When the O$_{\mathrm{Te}}$ defect in monoclinic As$_2$Te$_3$ (4i Wyckoff site, 3 As neighbours, mean distance 2.82 Å, chemical potentials set to the elemental phases) is calculated with r²SCAN+rVV10 with HSE06 band edges (remark: a lower state may be missing; not checked against measurements), the formation energy for E$_F$ in the middle of the band gap is -1.09 eV and the stable charge state q at midgap E$_F$ is 0.00 e. When the Re$_{\mathrm{Ge}}$ defect in α-GeTe in R3m (chemical potentials referenced to the elemental phases) is calculated with r²SCAN+rVV10 with HSE06 band edges (remark: not checked against measurements), the formation energy for E$_F$ in the middle of the band gap is 2.62 eV and the stable charge state q at midgap E$_F$ is 0.00 e. We ran rev-vdW-DF2 with HSE06 band edges on the Al$_{\mathrm{Ga}}$ defect in GaP (chemical potentials referenced to the elemental phases) (remark: not checked against measurements) and found that its formation energy for E$_F$ in the middle of the band gap is -0.47 eV and its stable charge state q at midgap E$_F$ is 0.00 e. We ran r²SCAN+rVV10 with HSE06 band edges on interstitial Mg in 2H-WSe2 in P63/mmc (with the pure elements as reservoirs) (remark: a lower state may be missing; not checked against measurements) and found that its formation energy for E$_F$ in the middle of the band gap is 0.81 eV and its stable charge state q at midgap E$_F$ is 2 e. We ran r²SCAN with HSE06 band edges on the Zn$_{\mathrm{i}}$ defect in sapphire (Al$_2$O$_3$) (under the most favourable growth conditions for the dopant, Δμ_Zn = 0 eV relative to the elemental phase) (remark: a lower state may be missing; not checked against measurements) and found that its formation energy for E$_F$ in the middle of the band gap is 5.27 eV. When the Ru$_{\mathrm{Al}}$ defect in cubic ordered In$_{0.75}$Al$_{0.25}$As in P$\bar{4}$3m (chemically ordered alloy, elemental reservoirs (Δμ$_i$ = 0 for all species)) is calculated with DFT-HSE06 (remark: a hybrid suits this metal reservoir poorly; not checked against measurements), the formation energy for E$_F$ in the middle of the band gap is 2.29 eV, the stable charge state q at midgap E$_F$ is 1 e, the ΔE$_f$(q = +1) with the Fermi energy at the VBM is 1.77 eV and the ΔE$_f$(q = 0) with the Fermi energy at the VBM is 2.51 eV. When the In$_{\mathrm{Ce}}$ defect in ceria (CeO$_2$) in Fm$\bar{3}$m (chemical potentials referenced to the elemental phases) is calculated with DFT-HSE06 (remark: a hybrid suits this metal reservoir poorly; not checked against measurements), the formation energy for E$_F$ in the middle of the band gap is 8.61 eV, the stable charge state q at midgap E$_F$ is -1 e, the ΔE$_f$(q = +2) with the Fermi energy at the VBM is 6.42 eV, the ΔE$_f$(q = +1) with the Fermi energy at the VBM is 7.44 eV and the ΔE$_f$(q = -1) with the Fermi energy at the VBM is 10.42 eV. When the Pb$_{\mathrm{Hf}}$ defect in ferroelectric orthorhombic HfO$_2$ (chemical potentials referenced to the elemental phases) is calculated with rev-vdW-DF2 with HSE06 band edges (remark: not checked against measurements), the formation energy for E$_F$ in the middle of the band gap is 8.50 eV and the stable charge state q at midgap E$_F$ is -2 e.